Compound  Case  Theory  Remark  Result
interstitial H near the interface of nitrided SiO2 on 4H-SiC(11-20)  3.8 Å into the amorphous SiO2 from interface 2, bonded to 1 N at charge +1, bonded to 1 Si at charge -1, Fermi level at the VBM of 4H-SiC, against H2 molecules  r²SCAN  one site in one model; its depth differs with its charge; not checked against measurements  formation energy, charge state +1 -0.91 eV
gas-phase reaction InH3(OH2) → InH3 + H2O  -  a collision-limit estimate on ωB97M(2)//PBE0-D3(BJ)  not checked against measurements  log10(k∞,max/s⁻¹) at 200 °C 10.5; log10(k∞,max/s⁻¹) at 300 °C 11.3; log10(k∞,max/s⁻¹) at 400 °C 11.8
a-SiO2 with 4.1 OH/nm²  etch step (*O)2SiF2 + HF(g) + HF(g) → (*O)SiF3 + *OH + HF(g) (HF breaking the Si-O back bond, with a second HF as the proton's relay; once the site has reacted with 1 HF), at a site where one Si atom starts bonded to F at 1.57, F at 1.58, O at 1.59, O at 1.61 Å, 1.45 nm² cell  HSE06-D3(BJ)//r2SCAN+rVV10  not checked against measurements; one patch of a glass that a learned potential made; one site of one small amorphous model; the surface is metastable, as it has a lower form  E_ads of both molecules together before reaction (negative if bound) -1.20 eV; overall reaction energy, separated reactants to separated products -0.58 eV; energy of the adsorbed product state with respect to the separated reactants -1.10 eV; desorption energy of the volatile product 0.53 eV
zinc-blende GaP  O on the P site, charge 0, spin 1/2, about C3v symmetry, nucleus: Ga with 1 O at 2.00 Å and 3 P at 2.36 to 2.40 Å, 3.74 Å from the atom with the most spin, mean of 3 alike  HSE  -  integrated spin magnetization in the atom's Voronoi volume 0.031 electrons; s contribution to the site's PAW-sphere spin magnetisation 0.003 electrons; spin-up minus spin-down p occupation in the atom's PAW sphere 0.014 electrons
hydroxylated α-Al2O3(0001) (15.3 bridging OH/nm²)  gain peak (mostly the O-H stretch of weakly hydrogen-bonded OH bonded to two Al and Hf) in the infrared difference spectrum (after less before, reacting groups only, field normal to the surface, 20 cm-1 line width) of the step O-H* + O-HfCl3* → (O)2HfCl2* + HCl (earlier: HfCl4 binds at O-H and loses Cl as HCl), 1.4 nm² cell  r2SCAN+rVV10  not checked against measurements; the product may have lower forms  height-matched single-line IR intensity gained per simulation cell 45 km/mol
oxygen vacancy (V_O) in a-InGaZnO4  -  DD-PBE0  a learned potential made the glass; may be too deep; leaves out levels buried in the valence band; some of its traps are shallow in r2SCAN, and may ionise in a larger cell  site-to-site standard deviation of the filled Kohn-Sham defect level, q = 0 0.42 eV
Ta-doped Ir(100) (one substitutional dopant, site 3.8 Å below the surface)  -  rev-vdW-DF2  this method missed its lab check on pure metals; the real surface reconstructs, unlike this one  E_sub (Ta replacing Ir, solid Ta and Ir as references) -1.91 eV
hydroxylated (-111) surface of monoclinic HfO2, with 2.3 terminal OH, 2.3 bridging OH and 2.3 H2O per nm²  etch step *Hf + *OH + HF(g) → *Hf-F + H2O(g) (HF turning OH into H2O), 1.31 nm² cell  rev-vdW-DF2//r2SCAN+rVV10  not checked against measurements; a better way to the gas may need less  desorption energy of the volatile product 1.01 eV
Hf(OH)2⁺ formation from gas-phase HfO(OH)2 (e⁻ + HfO(OH)2 → Hf(OH)2⁺ + O + 2e⁻)  -  B2GP-PLYP-D3(BJ)//ωB97X-D3(BJ)  not checked against measurements  thermodynamic threshold energy at 0 K 13.49 eV
HCO(ads) → CO(ads) + H(ads) on C54-TiSi2(131) (Si/Ti termination, a < b < c)  -  r2SCAN+rVV10//rev-vdW-DF2  the same calculation in rev-vdW-DF2 missed its lab check  activation energy from the adsorbed reactant 0.69 eV
rs-MgO  (111) film at +1% biaxial strain, space group R-3m  LDA  not checked against measurements  elastic strain energy relative to the stress-free state 4.7 meV per formula unit; mean biaxial stress (negative if compressive) 4.1 GPa
gas-phase reaction TiCp2(OH)2 → TiCp2(OH) + OH  -  r2SCAN-D4//PBE0-D3(BJ)  not checked against measurements  ΔH_diss(298 K) of the bond 341.4 kJ/mol
argutite (GeO2)  F on the O site neighboring a missing Ge atom, charge -2, spin 1/2, about Cs symmetry, nucleus: O with 2 Ge at 1.77 to 1.78 Å, 2.79 Å from the atom with the most spin, mean of 2 alike  DD-PBE0 on HSE06 geometries  -  isotropic hyperfine parameter a for ¹⁷O -6.78 MHz; ¹⁷O anisotropic hfi parameter (A∥ − a)/2 -3.16 MHz; integrated spin magnetization in the atom's Voronoi volume 0.017 electrons
the transition state of the gas-phase ligand exchange Ir(acac)(cod) + AlH3 → IrH(cod) + AlH2(acac)  singlet path, step 2 of 2; acac: acetylacetonate, cod: 1,5-cyclooctadiene  ωB97X-D3(BJ)  -  d(Ir–O) for the bond broken by the reaction 2.51 Å; bond order (Mayer) of the Ir–O bond broken on going from reactants to products 0.14; d(Al–H) for the bond broken by the reaction 1.80 Å; bond order (Mayer) of the Al–H bond broken on going from reactants to products 0.42; r(Ir–H) for the bond made in the reaction 1.72 Å; MBO(Ir–H) for the bond formed during the reaction 0.53
bond-breaking step that turns adsorbed Al(C2H5)3Br into adsorbed Al(C2H5)3 plus bromine adatom on Al/Sc-terminated Al3Sc(111)  -  harmonic transition-state theory on RPBE//rev-vdW-DF2  no saddle was found on the path  lg(k_fwd/s⁻¹) at 200 °C 12.2; lg(k_fwd/s⁻¹) at 300 °C 12.4; lg(k_fwd/s⁻¹) at 400 °C 12.5; common logarithm of the rate constant of the back reaction in s⁻¹ per site, at 300 °C and unit coverages 11.3
a-InGaZnO (In:Ga:Zn = 4:2:3)  In atom (bonded to 5 O; to 6 O without the defect; 3.91 Å from the defect) at an O vacancy (charge 0; the missing O was bonded to 1 In, 1 Ga and 1 Zn; nearest metals In at 1.4 Å, Zn at 1.9 Å, Zn at 2.7 Å, Ga at 3.1 Å and In at 3.4 Å)  HSE06 on r2SCAN geometries  such values missed their lab check, which had only other elements; a learned potential made the glass  quadrupole coupling constant C_Q of ¹¹⁵In -249 MHz
CH3C(CH2)NH2 adsorbate on Rh(111)  -  rev-vdW-DF2  -  shortest interfacial C–Rh bond, adsorbate C to surface Rh 2.14 Å; shortest interfacial N–Rh bond, adsorbate N to surface Rh 2.14 Å; maximum C–C bond distance in the adsorbate 1.51 Å; intra-adsorbate C–N bond length 1.46 Å
tetragonal Mo2N  r2SCAN structure  LAK + Boltzmann transport with a constant mean free path  the same calculation in r2SCAN missed its lab check; the lattice has imaginary phonons at 295 K in one or more functionals  low-field ordinary Hall constant at 295 K for a field applied along the a direction (positive if hole-like) -1.34 ×10⁻¹⁰ m³/C; low-field ordinary RH (295 K, H ∥ c) -1.53 ×10⁻¹⁰ m³/C; directionally averaged low-field Hall coefficient R0 at T = 295 K -1.40 ×10⁻¹⁰ m³/C
gas-phase dissociative ionization e⁻ + Ir(thd)(CO)2 → Ir(thd)(CO) + CO⁺ + 2 e⁻  thd: 2,2,6,6-tetramethyl-3,5-heptanedionato  PBE0-D3(BJ)//ωB97X-D3(BJ)  not checked against measurements  thermodynamic threshold energy at 0 K 17.10 eV
gas-phase dissociative ionization e⁻ + SiEt(NMe2) → SiEt + NMe2⁺ + 2 e⁻  -  PBE0-D3(BJ)//ωB97X-D3(BJ)  not checked against measurements; a ground state's spin is unsure; the ion is taken intact, though it has a lower isomer  thermodynamic threshold energy at 0 K 12.53 eV
gas-phase reaction TiCp(NMe2)3 + H2O → TiCp(NMe2)2(OH) + HNMe2  -  transition-state theory on ωB97M-V//PBE0-D3(BJ)  not checked against measurements; the barrier from the reactants' complex may be much higher  log10(k_obs/s⁻¹) under pseudo-first-order conditions, 100 Pa co-reactant, 200 °C -2.0; log10(k_obs/s⁻¹) under pseudo-first-order conditions, 100 Pa co-reactant, 300 °C -1.4; log10(k_obs/s⁻¹) under pseudo-first-order conditions, 100 Pa co-reactant, 400 °C -0.9
gas-phase dissociation SnH2Et → SnH2 + C2H5  -  PBE0-D3(BJ)//ωB97X-D3(BJ)  not checked against measurements  energy required to break the bond at T = 0 K 1.56 eV
gaseous LaF  name: lanthanum monofluoride  r2SCAN-D4//ωB97X-D3(BJ)  -  E(triplet) − E(singlet) 0.01 eV
gaseous As(NMe2)  -  r2SCAN-D4//PBE0-D3(BJ)  a ground state's spin is unsure  singlet → triplet spin-state energy ΔE -4.6 kJ/mol